polar orthorhombic (Pca21) HfO2 with Y on 6.25% of the cation sites and compensating vacancies on 1.56% of the O sites, (111) film at 0% biaxial strain, one quasi-random Hf30Y2O63 cell, uniform polarization reversal with oxygen crossing the cation planes, through Pbcm by PBEsol (remark: the same calculation in r2SCAN+rVV10 missed its lab check; real films switch at far lower fields) -> intrinsic coercive field for forward switching, from the steepest slope of the energy path 19.3 MV/cm, backward-switching intrinsic E_c, from the steepest gradient of the energy–polarization path 18.6 MV/cm
Mg-doped, O-deficient Pca2_1 Hf₀.₅Zr₀.₅O₂ with Mg on 3.12% of cation sites and O vacancies on 1.56% (charge-compensating) plus 1.56% (uncompensated) of the O sites, stress-free, one quasi-random Zr16Hf15MgO62 cell, uniform polarization reversal with the polar and spacer layers swapping roles by PBEsol (remark: the same calculation in r2SCAN+rVV10 missed its lab check; real films switch at far lower fields) -> intrinsic coercive field for forward switching, from the steepest slope of the energy path 10.2 MV/cm, backward-switching intrinsic E_c, from the steepest gradient of the energy–polarization path 8.7 MV/cm
wurtzite AlN with Hf on 2.08% of the cation sites and C on 2.08% of the anion sites, stress-free, one quasi-random Al47HfCN47 cell, uniform polarization reversal through the layered hexagonal structure by r²SCAN (remark: the same calculation in r2SCAN+rVV10 missed its lab check; real films switch at far lower fields) -> intrinsic coercive field for forward switching, from the steepest slope of the energy path 31.1 MV/cm, backward-switching intrinsic E_c, from the steepest gradient of the energy–polarization path 30.3 MV/cm
polar orthorhombic Hf₀.₅Zr₀.₅O₂ (space group Pca2_1) with 3.12% of the cations replaced by Si and 3.12% by Ce, stress-free, one quasi-random Hf15Zr15SiCeO64 cell, uniform polarization reversal with the polar and spacer layers swapping roles by PBEsol (remark: the same calculation in r2SCAN+rVV10 missed its lab check; another path to the same state is lower; real films switch at far lower fields) -> intrinsic coercive field for forward switching, from the steepest slope of the energy path 12.5 MV/cm, backward-switching intrinsic E_c, from the steepest gradient of the energy–polarization path 13.8 MV/cm
wurtzite AlN with Mg on 12.5% of the cation sites and W on 4.17% of the cation sites, stress-free, one quasi-random Al40Mg6W2N48 cell, uniform polarization reversal through the layered hexagonal structure by r2SCAN+rVV10 (remark: this method missed its lab check; real films switch at far lower fields) -> intrinsic coercive field for forward switching, from the steepest slope of the energy path 20.1 MV/cm, backward-switching intrinsic E_c, from the steepest gradient of the energy–polarization path 20.7 MV/cm
polar orthorhombic (Pca21) HfO2 with Sc on 12.5% of the cation sites and compensating vacancies on 3.12% of the O sites, (001) film at +2% biaxial strain, one quasi-random Hf28Sc4O62 cell, uniform polarization reversal with the polar and spacer layers swapping roles by LDA (remark: the same calculation in r2SCAN+rVV10 missed its lab check; real films switch at far lower fields) -> intrinsic coercive field for forward switching, from the steepest slope of the energy path 23.2 MV/cm, backward-switching intrinsic E_c, from the steepest gradient of the energy–polarization path 16.3 MV/cm
wurtzite polymorph of ZnO with Se substituting for 4.17 of every 100 anions, stress-free, Zn48O46Se2 cell, uniform polarization reversal through the layered hexagonal structure by LDA (remark: the same calculation in r2SCAN+rVV10 missed its lab check; real films switch at far lower fields) -> intrinsic coercive field for forward switching, from the steepest slope of the energy path 24.4 MV/cm, backward-switching intrinsic E_c, from the steepest gradient of the energy–polarization path 23.8 MV/cm
Gd-doped polar orthorhombic HfO₂ (Pca2₁) with Gd on 6.25% of cation sites and charge-compensating vacancies on 1.56% of O sites, (001) film at -2% biaxial strain, one quasi-random Hf30Gd2O63 cell, uniform polarization reversal with the polar and spacer layers swapping roles by PBEsol (remark: the same calculation in r2SCAN+rVV10 missed its lab check; real films switch at far lower fields) -> intrinsic coercive field for forward switching, from the steepest slope of the energy path 14.0 MV/cm, backward-switching intrinsic E_c, from the steepest gradient of the energy–polarization path 9.2 MV/cm
wurtzite GaN co-doped with Ca (12.5% of cation sites) and Sn (12.5% of cation sites), stress-free, one quasi-random Ga36Ca6Sn6N48 cell, uniform polarization reversal through the layered hexagonal structure by r²SCAN (remark: the same calculation in r2SCAN+rVV10 missed its lab check; real films switch at far lower fields) -> intrinsic coercive field for forward switching, from the steepest slope of the energy path 32.7 MV/cm, backward-switching intrinsic E_c, from the steepest gradient of the energy–polarization path 31.6 MV/cm
polar orthorhombic (Pca21) ZrO2 with Al on 12.5% of the cation sites and compensating vacancies on 3.12% of the O sites, with the dopants filling adjacent cation planes in turn, normal to the polar phase's a axis, stress-free, Zr28Al4O62 cell, uniform polarization reversal with the polar and spacer layers swapping roles by r2SCAN+rVV10 (remark: this method missed its lab check; the polar phase is strongly distorted; real films switch at far lower fields) -> intrinsic coercive field for forward switching, from the steepest slope of the energy path 9.2 MV/cm, backward-switching intrinsic E_c, from the steepest gradient of the energy–polarization path 2.3 MV/cm
ZnO (wurtzite), Ca content 8.33% of cation sites, (0001) film at -2% biaxial strain, one quasi-random Zn44Ca4O48 cell, uniform polarization reversal through the layered hexagonal structure by r²SCAN (remark: the same calculation in r2SCAN+rVV10 missed its lab check; real films switch at far lower fields) -> intrinsic coercive field for forward switching, from the steepest slope of the energy path 37.8 MV/cm, backward-switching intrinsic E_c, from the steepest gradient of the energy–polarization path 37.7 MV/cm
Ba-doped polar orthorhombic Hf₀.₅Zr₀.₅O₂ (Pca2₁) with Ba on 3.12% of cation sites and charge-compensating vacancies on 1.56% of O sites, (001) film at +2% biaxial strain, one quasi-random Zr16Hf15BaO63 cell, uniform polarization reversal with the polar and spacer layers swapping roles by PBEsol (remark: the same calculation in r2SCAN+rVV10 missed its lab check; real films switch at far lower fields) -> intrinsic coercive field for forward switching, from the steepest slope of the energy path 16.7 MV/cm, backward-switching intrinsic E_c, from the steepest gradient of the energy–polarization path 17.2 MV/cm